{"formula": "gallium monophosphide (GaP)", "case": "Re atom occupying a Ga lattice site (Re_{Ga}), charge 0, atom: P with 1 Re at 2.29 Å and 3 Ga at 2.38 to 2.39 Å, 2.3 Å from the defect", "xc": "PBEsol ΔSCF on r2SCAN geometries", "remark": "such values missed their lab check, which had only other elements; one k-point can split like atoms by about 0.3 eV", "P 2p core-level binding energy shift from the defect-free crystal [eV]": 0.07}
{"formula": "cadmium(II) telluride (CdTe)", "case": "Ag-P pair (Ag_{Cd}–P_{Te}), charge +2, atom: P with 1 Ag at 2.33 Å and 2 Te at 2.58 Å, part of the defect", "xc": "r2SCAN ΔSCF", "remark": "such values missed their lab check, which had only other elements", "P 2p XPS chemical shift vs. P on the Te site (q = -1) [eV]": 2.24, "initial-state contribution to the P 2p core-level shift relative to substitutional P on the Te site in charge state -1 [eV]": 2.12, "final-state screening term in ΔE_B(P 2p) relative to P_Te(q = -1) [eV]": 0.12}
{"formula": "zircon-type hafnium(IV) silicate", "case": "P-vacancy pair (P_{Si}–V_{O}), charge -3, atom: P with 1 O at 1.71 Å and 2 Hf at 2.42 to 2.56 Å, part of the defect", "xc": "PBEsol ΔSCF on r2SCAN geometries", "remark": "such values missed their lab check, which had only other elements", "P 2p XPS chemical shift vs. P on the Si site (q = +1) [eV]": -7.16}
{"formula": "molybdenite (moly disulfide)", "sg": "P63/mmc", "case": "C-P pair (C_{S}–P_{S}), 2H polytype, at the measured lattice, charge -1, atom: P with 1 C at 2.10 Å and 3 Mo at 2.43 Å, part of the defect", "xc": "HSE06 ΔSCF on r2SCAN geometries", "remark": "such values missed their lab check, which had only other elements", "P 2p XPS chemical shift vs. P on the S site (q = -1) [eV]": 0.74}
{"formula": "zircon (ZrSiO4)", "case": "P-vacancy pair (P_{Si}–V_{O}), charge +1, atom: P with 3 O at 1.60 Å, part of the defect", "xc": "HSE06 ΔSCF on r2SCAN geometries", "remark": "such values missed their lab check, which had only other elements", "P 2p XPS chemical shift vs. P on the Si site (q = +1) [eV]": -1.85}
{"formula": "indium monophosphide (InP)", "case": "Mg-vacancy pair (Mg_{In}–V_{P}), charge +2, atom: P with 1 Mg at 2.44 Å and 3 In at 2.53 to 2.57 Å, 2.4 Å from the defect", "xc": "PBEsol ΔSCF on r2SCAN geometries", "remark": "such values missed their lab check, which had only other elements; one k-point can split like atoms by about 0.3 eV", "P 2p core-level binding energy shift from the defect-free crystal [eV]": 0.10}
{"formula": "gallium mononitride (GaN)", "case": "Ca-P pair (Ca_{Ga}–P_{N}), charge +1, atom: P with 1 N at 1.82 Å, 3 Ga at 2.16 to 2.28 Å and 1 Ca at 2.64 Å, part of the defect", "xc": "r2SCAN ΔSCF", "remark": "such values missed their lab check, which had only other elements", "P 2p XPS chemical shift vs. P on the Ga site (q = +2) [eV]": -4.19, "initial-state contribution to the P 2p core-level shift relative to substitutional P on the Ga site in charge state +2 [eV]": -3.66, "final-state screening term in ΔE_B(P 2p) relative to P_Ga(q = +2) [eV]": -0.53}